Calculated properties

tetragonal YLiO2; DFT-PBEsol; ρ_calc: 4.23 g/cm3; vs experiment: YLiO2 (phase not stated): density = 4.12 g/cm³
rhombohedral SrZrN2 (strontium zirconium nitride) (R-3m); r2SCAN+rVV10; ρ_calc: 5.94 g/cm3; E_compound − E_competing phases: -98 meV per atom; cohesive energy: 6.02 eV/atom
tetragonal AuRb3SiF6 (P4/mbm); DFT (r2SCAN); ΔH_f: -2.77 eV/atom
rhombohedral InCr3Se6 (indium chromium selenide) (R-3); DFT (r2SCAN); ρ_calc: 5.59 g/cm3; E_compound − E_competing phases: 29 meV per atom; cohesive energy: 3.57 eV/atom
NdOs2Ir2B4 (P-4); r2SCAN+rVV10, from the Fermi surface; ⟨ħω_p⟩: 2.40 eV
tetragonal BiAcO2Te (I4mm); r2SCAN+rVV10; ΔH_f: -2.14 eV/atom
Na4HfMo4O16 (I41/a); DFT (r2SCAN); ΔH_f: -2.40 eV/atom
skutterudite CoAs3 (Im-3); DFT (r2SCAN); magnetic moment: 0.00 Bohr magnetons per atom
tetragonal Zr3GeO8 (I-42m); DFT (r2SCAN); electronic part of the relative permittivity (ε_el): 4.79; min ω_opt(Γ): 134 cm-1; highest zone-centre phonon wavenumber with the longitudinal-optical (LO) correction: 798 cm-1; mean polar phonon frequency: 195 cm-1
orthorhombic HfClF3 (Cmcm); r2SCAN+rVV10 (remark: without LO-TO splitting); highest-frequency Γ mode without LO–TO splitting: 557 cm-1
orthorhombic ordered K0.5Na0.5AuH3 (Cmme); an independent-particle absorption spectrum (r2SCAN, shifted to HSE06's gap) (remark: by direct transitions alone, 0.08 eV above the indirect gap); photon energy at α = 1 × 10⁴ cm⁻¹: 1.81 eV
monoclinic Zn10Cs2P3I13 (Cm), temperature: 300; Boltzmann equation in PET-MAD, on a structure that the potential relaxed and DFT didn't; average κ_L at 300 K (MLIP, BTE): 0.29 W/m·K; largest eigenvalue of the κ_l tensor at 300 K (MLIP + BTE): 0.31 W/m·K; phonon thermal conductivity κ_ph in the direction where it is lowest, from the Boltzmann equation with an ML potential at 300 K: 0.27 W/m·K; κ_L anisotropy (max/min) at 300 K from the phonon BTE with an ML potential: 1.11; isotopically pure mean κ_L at 300 K (MLIP, BTE): 0.30 W/m·K; mean ratio of phonon linewidth to phonon frequency at 300 K from the Boltzmann equation with MLIP force constants: 4.9 %
YHTe (P-6m2), temperature: 300, bands: hse06, carriers: holes, doping: 19; perturbation theory (r2SCAN); electronic relative permittivity ε_el provided to AMSET: 9.5
hexagonal V-Ni compound VNi3 (P63/mmc); DFT (r2SCAN); largest atomic magnetic moment: 0.51 μ_B; magnetisation μ_0M: 0.00 T; Fermi-level spin polarization magnitude: 0.0 %; energy of the lowest non-ferromagnetic order relative to the ferromagnetic state: -6.8 meV per magnetic atom
orthorhombic Ba2CaF6 (barium calcium fluoride) (Immm); DFT (r2SCAN) (remark: without LO-TO splitting); highest-frequency Γ mode without LO–TO splitting: 335 cm-1
trigonal SrCa2Mg6N6 (strontium calcium magnesium nitride) (P-31m); hybrid DFT (HSE06); theoretical electronic band gap: 3.11 eV
skutterudite Ru4CeP12, NM calculation; DFT (r2SCAN); ρ_calc: 5.81 g/cm3; cohesive energy: 4.87 eV/atom
γ-SnF2 (P41212); DFT (r2SCAN); magnetic moment: 0.00 Bohr magnetons per atom
trigonal Al2Tl2Sb2O7 (P-3m1); DD-r2SCANH with spin-orbit coupling; theoretical electronic band gap: 5.04 eV
tetragonal CaSc2P2 (calcium scandium phosphide) (I4/mmm); DFT (r2SCAN); average volume per atom: 23.4 Å^3/atom
trigonal Na2TlNb3O9 (sodium thallium niobium oxide) (P3c1); r2SCAN+rVV10; ΔH_f: -2.60 eV/atom
cubic Rb2IrTlH6 (rubidium iridium thallium hydride) (Fm-3m); G0W0 from r2SCAN (with r2SCAN's spin-orbit coupling added); theoretical lowest direct G₀W₀ quasiparticle gap including SOC: 2.95 eV; theoretical G0W0+SOC direct–fundamental gap difference: 0.30 eV
orthorhombic NbVO5 (niobium vanadium oxide) (Cmcm); hybrid DFT (HSE06); theoretical electronic band gap: 3.37 eV
tetragonal LiPdH (lithium palladium hydride) (P4/mmm); DFT (r2SCAN); α²F-weighted log-average phonon energy from r2SCAN: 37.4 meV; intrinsic London penetration depth calculated with r²SCAN: 40 nm; intrinsic coherence length ξ_0 from r²SCAN: 1901 nm; relative width of the superconducting gap distribution on the Fermi surface (r2SCAN functional): 253 %; r2SCAN-calculated λ × mean-squared phonon energy: 1262 meV²; μ₀H_c(0 K): 3 mT